Simulation summary

InAuLaCa (F$\bar{4}$3m, No. 216) by PBEsol -> average volume per atom 26 Å3/atom
Al2BPAs2 (P3m1), at 9 GPa by PBEsol -> average volume per atom 17 Å3/atom
HfSi3C4 (Amm2) by PET-OMAD-S (machine-learned potential) -> average volume per atom 12 Å3/atom
Ta$_{3}$HfCN$_{3}$ (P3m1, No. 156) by optB88-vdW -> average volume per atom 11 Å3/atom
GaO (Immm) by SCAN -> average volume per atom 13 Å3/atom
RhAuSe$_{2}$ (R$\bar{3}$m, No. 166) by PBEsol -> average volume per atom 22 Å3/atom
La2Bi2O4SeS (Pm) by r2SCAN+D4 -> average volume per atom 21 Å3/atom
Co3NiGa4Ge4 (I-42m) by r2SCAN (remark: not the ground state) -> average volume per atom 14 Å3/atom
MoSiGe (P3$_{2}$12, No. 153) by r2SCAN -> average volume per atom 14 Å3/atom
YCsS$_{2}$O$_{8}$ (P$\bar{3}$m1, No. 164) by PBEsol -> average volume per atom 18 Å3/atom
SnCuPdAg (I$\bar{4}$m2, No. 119) by MACE-MPA-0 (machine-learned potential) -> average volume per atom 17 Å3/atom
SnHf$_{2}$STe$_{5}$ (Cm, No. 8) by r2SCAN+D3(BJ) -> average volume per atom 31 Å3/atom